Calculations on LaCu2Ga3 (space group P6/mmm) ((10-10) biaxial strain, ε = -0.8%) with r2SCAN (remark: without LO-TO splitting) yield a highest Γ-point phonon frequency of 243 1/cm. Calculations on FeCuN (space group P4/nmm) (at 12 GPa) with HISS (remark: doubtful) yield a lowest zone-center optical phonon frequency (negative if imaginary) of 93.45 1/cm.